Ba$_{3}$BO$_{3}$As (space group P6$_{3}$/mmc) by r²SCAN with HSE06 band edges → Fermi-level limit for hole doping measured upward from the top of the valence band -0.45 eV, E$_{C}$ − E$_{F}$ at the n-type dopability limit -0.16 eV
Hf3O3N2 (space group Cm) by r²SCAN with HSE06 band edges (remark: only lower bounds; With the donors and the acceptors in one growth, its two limits cross, so at every Fermi level some native defect's formation energy is below zero, and by these energies the crystal would disorder or decompose in that growth) → Fermi-level limit for hole doping measured upward from the top of the valence band 2.62 eV, E$_{C}$ − E$_{F}$ at the n-type dopability limit 2.02 eV